tetragonal Sc2PSe (P4/mmm, #123), same cell size and shape as Sc2AsSe
functional: r2SCAN meta-GGA
mean NN distance: 2.729 Å
average P-site bond length (6 nearest neighbors): 2.732 Å

TaZrCN (P63mc), on the lattice of TaNbCN
functional: r2SCAN meta-GGA
mean NN distance: 2.186 Å
average Zr-site bond length (6 nearest neighbors): 2.283 Å